Simulation summary

TiO2(001) (anatase, hydroxylated, terminal OH at 4.7 nm⁻²), surface O atom (bonded to Ti; accepting an H bond from N, accepting an H bond from O; 0.3 Å below the adsorbate-free surface's top heavy atom) beside reacted Zr(NMe2)4 (turned into C8H26N4Zr (with H2 from the slab, on O)), 0.78 nm⁻² coverage by r²SCAN ΔSCF on r²SCAN+rVV10 geometries (remark: its lab check passed, but had no case like this; the real surface's full reconstruction is left out; other products may be lower) => O 1s BE (vs. E_vac of the adsorbate-free surface, one-point calibration to experiment) 535.02 eV, ΔBE(O 1s) vs. the substrate peak -0.63 eV, O 1s core-level shift excluding final-state screening, relative to the same line of the substrate -0.96 eV, O 1s final-state shift vs. the substrate line 0.33 eV
clean m-HfO2(-111), surface O atom (bonded to 3 Hf, and to Zr of the adsorbate; 0.4 Å below the adsorbate-free surface's top heavy atom) beside intact adsorbed ZrCp(NMe2)3, 0.76 nm⁻² coverage by r²SCAN ΔSCF on r²SCAN+rVV10 geometries (remark: its lab check passed, but had no case like this) => O 1s BE (vs. E_vac of the adsorbate-free surface, one-point calibration to experiment) 535.19 eV, ΔBE(O 1s) vs. the substrate peak -0.29 eV, O 1s core-level shift excluding final-state screening, relative to the same line of the substrate -0.13 eV, O 1s final-state shift vs. the substrate line -0.16 eV
amorphous SiO2 with 4.1 OH groups/nm², O atom (in C2H7O3Si; bonded to C and Si) of the adsorbed product of the step O-Si(OMe)3* + H2O → O-Si(OH)(OMe)2* + MeOH (earlier: Si(OMe)4 binds at O-H and loses OMe as MeOH), 0.69 nm⁻² coverage by HSE06 ΔSCF on r²SCAN+rVV10 geometries (remark: its lab check passed, but had no case like this; one small patch, and a learned potential made the glass; the surface is metastable, as it has a lower form; the product may have lower forms) => O 1s BE (vs. E_vac of the adsorbate-free surface, one-point calibration to experiment) 538.01 eV, ΔBE(O 1s) vs. the substrate peak -0.16 eV
hydroxylated α-Al2O3(1-102) substrate with 4.1 × 10¹⁴ terminal and 4.1 × 10¹⁴ bridging OH groups per cm², surface O atom (bonded to 3 Al, and to Hf of the adsorbate; 1.2 Å below the adsorbate-free surface's top heavy atom) beside intact adsorbed HfCl4, 0.82 nm⁻² coverage by r²SCAN ΔSCF on r²SCAN+rVV10 geometries (remark: its lab check passed, but had no case like this; a bond of the surface opens) => O 1s BE (vs. E_vac of the adsorbate-free surface, one-point calibration to experiment) 535.59 eV, ΔBE(O 1s) vs. the substrate peak -0.23 eV, O 1s core-level shift excluding final-state screening, relative to the same line of the substrate 0.16 eV, O 1s final-state shift vs. the substrate line -0.39 eV
clean m-ZrO2(001), surface O atom (bonded to 2 Zr, and to Si of the adsorbate; 0.1 Å above the adsorbate-free surface's top heavy atom) beside reacted SiMe3Cl (split into C3H9Si (on O) and Cl (on Zr)), 0.93 nm⁻² coverage by HSE06 ΔSCF on r²SCAN+rVV10 geometries (remark: its lab check passed, but had no case like this; the surface is metastable, as it has a lower form; other products may be lower) => O 1s BE (vs. E_vac of the adsorbate-free surface, one-point calibration to experiment) 536.43 eV, ΔBE(O 1s) vs. the substrate peak 0.75 eV